First-principles data

Crystal  Space group  Case  Functional  Remark  Bulk elastic modulus [GPa]
W9Cu  Cmmm  -  PET-OMat-S (machine-learned potential)  -  268
CoNi3  I4/mmm  lattice fixed to that of PtNi3  GGA-PBEsol  -  127
AgBC4N4 (silver tetracyanoborate)  P-43m  -  BLYP  -  34
COTe  R3m  -  LDA  -  11
ZnAl2SnN4  I-42m  -  PET-MAD-S 1.6 (machine-learned potential)  -  177
TiVS2Se2  P-3m1  -  r2SCAN+rVV10  -  40
Mn4PdNi  Amm2  -  MACE-MPA-0 (machine-learned potential)  -  92
KScSSe  R3m  -  MACE-MPA-0 (machine-learned potential)  -  42
ScMn2P2  I4/mmm  -  SevenNet-l3i5 (machine-learned potential)  doubtful: it relaxed to a cell whose proportions differ from the given one's by over 8%  152
CuAgSbO3  Pc  -  GGA-PBEsol  -  77
Ta2Re4W  C2/m  -  MACE-MPA-0 (machine-learned potential)  -  343
Pt3AgGa2  P4/mmm  -  PET-OMAD-S (machine-learned potential)  -  178
Ir2Co8Ni  C2/m  -  PET-OMat-S (machine-learned potential)  -  166
Mn7In2O6  C2/m  -  PET-OMat-S (machine-learned potential)  -  61
MgCdRh8Zn4Sn2  I4/mmm  lattice fixed to that of MgCdRh8Zn4Ge2  SevenNet-l3i5 (machine-learned potential)  -  222
PbSi4O9  C2  -  r²SCAN  -  150
Pb3SnS4  Cmmm  lattice fixed to that of Pb3SnSe4  GGA-PBEsol  -  38
Hg3Zn2STe4  R3m  -  PET-OMAD-S (machine-learned potential)  -  45
Ti3Ru3GeSi2  P-62m  -  GGA-PBEsol  -  211
YAgCuPb  F-43m  -  r²SCAN  -  77
TaV2Cr4Mo  Pmmm  -  MACE-MPA-0 (machine-learned potential)  -  241
KRb2Ag3BiSb  R3m  -  GGA-PBEsol  -  19
Mg3AlB8  P6/mmm  -  SG4  -  165
Ti10Mn8FeNi  I4/mmm  -  GGA-PBEsol  -  198